Computed values

crystal	symmetry	theory	density of states within about 0.4 eV of the Fermi level [states/eV per atom]	shear modulus (Hill average) [GPa]	Young's modulus (Hill average) [GPa]	highest zone-centre vibration of the computed cell [cm⁻¹]	Poisson's ratio (Hill average)	longitudinal speed of sound in a polycrystal [km/s]
HfSnZnN	Cmcm	GGA-PBEsol	0.275	24.65	65.45	561.6	0.327	3.325